DFT results

| Compound | Symmetry | Case | Functional | Remark | Result | experiment |
|---|---|---|---|---|---|---|
| cubic BaSrAlNbO₆ | F4̄3m, #216 | - | DFT (r2SCAN) | doubtful: the cell and its end members may not have kept one structure | energy of mixing from Sr2AlNbO6 and Ba2AlNbO6 in the Fm-3m structure 8.315 meV/atom | - |
| triclinic Ag₂Ga₂SeSTe₂ | P1, #1 | - | DFT (PBEsol) | - | bulk modulus 56 GPa | - |
| ZrSbSe | Immm | - | r²SCAN+SOC | - | density of states within about 0.2 eV of the Fermi level 0.185 states/eV per atom | - |
| rhombohedral La₂CoGa | R3m, #160 | - | DFT (r2SCAN) | - | density 6.806 g/cm³; mean distance to the nearest neighbour 2.769 Å; lattice constant a 4.387 Å; lattice constant c 17.85 Å; mean distance from the Ga site to its 3 nearest neighbours 2.535 Å | - |
| orthorhombic La₄Au₂Zn₃Ag₃ | Fmm2, #42 | - | hybrid DFT (HSE06) | doubtful: the cell and its end members may not have kept one structure | energy of mixing from La2AuAg3 and La2AuZn3 in the Pmm2 structure -14.93 meV/atom | - |
| SrMgAg | P4/nmm | - | DFT (LDA) | - | volume 25.9 Å³ per atom | - |
| tetragonal BSi₂As | I4̄2d, #122 | biaxial ε_∥ = +0.5%, (100) plane | MACE-MPA-0 (machine-learned potential) | - | lowest optical phonon at the zone centre (negative if imaginary) 94.15 cm⁻¹ | - |
| cubic Ti₂WNi | Fm3̄m, #225 | uniaxial strain ε = +1.5% along [001] | LDA (VWN) | - | density of states within about 0.2 eV of the Fermi level 0.524 states/eV per atom; mean Fermi velocity 3.017 10⁵ m/s | - |
| cubic MnIn | Pm3̄m, #221 | - | PBEsol+SOC | not the ground state | density of states within about 0.4 eV of the Fermi level 1.139 states/eV per atom; largest spin moment on one atom 3.287 μB; largest orbital moment on one atom, in size 0.038 μB | - |
| rhombohedral AgAuSn | R3̄m, #166 | - | DFT (r2SCAN) | - | volume 21.8 Å³ per atom | - |
| HfPd | Cmcm | - | DFT (PBEsol) | - | resistivity at 300 K 47.9 μΩ cm | - |
| orthorhombic In₃AlP₂As₂ | Amm2, #38 | uniaxial strain ε = +1.5% along [001] | PET-OMAD-S (machine-learned potential) | without LO-TO splitting | top optical phonon 361 cm⁻¹ | - |
| rhombohedral CaMgSe₂ | R3̄m, #166 | - | DFT (LDA) | - | lowest optical phonon at the zone centre (negative if imaginary) 121.4 cm⁻¹ | - |
| Mo4N3 | I4/mmm | - | DFT (r2SCAN) | without LO-TO splitting | top optical phonon 596 cm⁻¹ | - |
| Cu3N | P6322 | on the lattice of Ni3N | hybrid DFT (HSE06) | - | theoretical band gap 0.00 eV | unstrained Cu3N (anti-ReO3, Pm-3m): optical gap = 1.92 eV (UV-vis absorption) |
| trigonal RbMoTeO₆ | P312, #149 | uniaxial strain ε = -0.5% along [0001] | OFR2 | - | density of states within about 0.2 eV of the Fermi level 0.195 states/eV per atom | - |